Computed values

Formula & Symmetry & Case & Functional & Result \\
\hline
TaVCu6Zn4 & I4/mmm & +1.2% shear strain between [110] and [001] & DFT-r2SCAN & mean nearest-neighbour (NN) spacing 2.576 angstrom; minimum first-shell coordination distance d$_{min}$ of Ta 2.656 angstrom; distance from tantalum to the furthest atom in its first coordination sphere 2.705 angstrom \\
rock-salt indium(III) phosphide & Fm-3m & uniaxially strained by -2.25% along [111], zero transverse strain & DFT-r2SCAN & mean nearest-neighbour (NN) spacing 2.727 angstrom; minimum first-shell coordination distance d$_{min}$ of In 2.727 angstrom; distance from indium to the furthest atom in its first coordination sphere 2.727 angstrom \\
Ti$_2$Se & P6$_3$/mmc & at the lattice parameters of Hf$_2$Se & DFT-r2SCAN & mean nearest-neighbour (NN) spacing 2.756 angstrom; Ti-site bond length averaged over the 6 nearest neighbours 2.892 angstrom \\
TiAgCu2 & I4/mmm & on the lattice of TiRhCu2 & DFT-r2SCAN & mean nearest-neighbour (NN) spacing 2.522 angstrom; Ag-site bond length averaged over the 12 nearest neighbours 2.647 angstrom \\
LiSnN & P6$_3$mc & at the lattice parameters of LiGeN & DFT-r2SCAN & mean nearest-neighbour (NN) spacing 2.054 angstrom; Sn-site bond length averaged over the 3 nearest neighbours 2.112 angstrom \\
Br2 Cl2 Cs2 Pt1 & Pmm2 & -3% (001) biaxial strain, out-of-plane dimension fixed & DFT-r2SCAN & mean nearest-neighbour (NN) spacing 2.688 angstrom; minimum first-shell coordination distance d$_{min}$ of Cs 3.460 angstrom; distance from cesium to the furthest atom in its first coordination sphere 3.640 angstrom \\
VTiSi$_2$C$_4$ & P3m1 & at the lattice parameters of WTiSi$_2$C$_4$ & DFT-r2SCAN & mean nearest-neighbour (NN) spacing 1.932 angstrom; V-site bond length averaged over the 4 nearest neighbours 1.969 angstrom \\
Sr2AuO2Br & R-3m & on the lattice of Sr2AgO2Br & DFT-r2SCAN & mean nearest-neighbour (NN) spacing 2.357 angstrom; Au-site bond length averaged over the 2 nearest neighbours 2.014 angstrom \\
AuGa & P63/mmc & - & DFT-PBEsol & mean nearest-neighbour (NN) spacing 2.644 angstrom; unit-cell parameter a 3.855 angstrom; c 5.713 angstrom; Ga-site bond length averaged over the 6 nearest neighbours 2.644 angstrom \\
AcAgOSe & P4/nmm & (110) biaxial strain, ε$_∥$ = +1.5%, ε$_⊥$ = 0 & DFT-r2SCAN & mean nearest-neighbour (NN) spacing 2.642 angstrom; minimum first-shell coordination distance d$_{min}$ of Ag 2.795 angstrom; distance from silver to the furthest atom in its first coordination sphere 3.045 angstrom \\
HfRu$_2$Sn & Fm-3m & at the lattice parameters of TiRu$_2$Sn & DFT-r2SCAN & mean nearest-neighbour (NN) spacing 2.707 angstrom; Hf-site bond length averaged over the 8 nearest neighbours 2.707 angstrom \\
CuMo$_5$ & Cmmm & at the lattice parameters of TiMo$_5$ & DFT-r2SCAN & mean nearest-neighbour (NN) spacing 2.692 angstrom; Cu-site bond length averaged over the 8 nearest neighbours 2.753 angstrom \\
Tl4AgBr3I2 & C2/m & on the lattice of Tl4InBr3I2 & DFT-r2SCAN & mean nearest-neighbour (NN) spacing 3.129 angstrom; Ag-site bond length averaged over the 6 nearest neighbours 3.126 angstrom \\
ZrNi$_2$Ag$_3$ & P6/mmm & at the lattice parameters of ZrNi$_2$Zn$_3$ & DFT-r2SCAN & mean nearest-neighbour (NN) spacing 2.514 angstrom; Ag-site bond length averaged over the 8 nearest neighbours 2.457 angstrom \\
barium hexafluorozirconate & Fm-3m & at the lattice parameters of SrZrF$_6$ & DFT-HSE06 & mean nearest-neighbour (NN) spacing 2.041 angstrom; Ba-site bond length averaged over the 6 nearest neighbours 2.457 angstrom \\
ScZrV2Bi2 & I4mm & on the lattice of ScZrV2Sb2 & DFT-r2SCAN & mean nearest-neighbour (NN) spacing 2.814 angstrom; Bi-site bond length averaged over the 9 nearest neighbours 2.839 angstrom \\
LaAuZn3 & I4mm & on the lattice of SrAuZn3 & DFT-r2SCAN & mean nearest-neighbour (NN) spacing 2.718 angstrom; La-site bond length averaged over the 16 nearest neighbours 3.414 angstrom \\
Li$_2$Nb$_2$Se$_3$S & P3m1 & uniaxially strained by +3% along [11-20], zero transverse strain & DFT-HSE06 & mean nearest-neighbour (NN) spacing 2.578 angstrom; minimum first-shell coordination distance d$_{min}$ of Nb 2.511 angstrom; distance from niobium to the furthest atom in its first coordination sphere 2.623 angstrom \\
cubic Laves phase LaIr$_2$ & - & at the lattice parameters of NdIr$_2$ & DFT-PBEsol & mean nearest-neighbour (NN) spacing 2.816 angstrom; La-site bond length averaged over the 16 nearest neighbours 3.157 angstrom \\
niobium iron antimonide & F-43m & (001) biaxial strain, ε$_∥$ = -3%, ε$_⊥$ = 0 & DFT-r2SCAN & mean nearest-neighbour (NN) spacing 2.514 angstrom; minimum first-shell coordination distance d$_{min}$ of Nb 2.514 angstrom; distance from niobium to the furthest atom in its first coordination sphere 2.514 angstrom \\
AgLi$_2$LaP$_2$ & P-3m1 & at the lattice parameters of NaLi$_2$LaP$_2$ & DFT-HSE06 & mean nearest-neighbour (NN) spacing 2.690 angstrom; Ag-site bond length averaged over the 12 nearest neighbours 2.859 angstrom \\
HgAlSBr & Cm & at the lattice parameters of HgAlSeBr & DFT-PBEsol & mean nearest-neighbour (NN) spacing 2.618 angstrom; S-site bond length averaged over the 3 nearest neighbours 2.360 angstrom \\
AlSb & P42/mnm & -1.5% uniaxial strain along [110], other dimensions held & DFT-r2SCAN & mean nearest-neighbour (NN) spacing 2.652 angstrom; minimum first-shell coordination distance d$_{min}$ of Al 2.649 angstrom; distance from aluminum to the furthest atom in its first coordination sphere 2.684 angstrom \\
In$_2$AlGaSe$_4$ & C2 & at the lattice parameters of In$_2$AlGaS$_4$ & DFT-PBEsol & mean nearest-neighbour (NN) spacing 2.547 angstrom; Se-site bond length averaged over the 2 nearest neighbours 2.403 angstrom \\